Computed values

When Sr$_{3}$CoFeO$_{7}$ (#107) (share: 15) is calculated with HSE06 with 15% exact exchange, the HSE06 band gap with 15% exact exchange is 0.00 eV. When Ca$_{2}$As (#139) (share: 15) is calculated with HSE06 with 15% exact exchange, the HSE06 band gap with 15% exact exchange is 0.19 eV.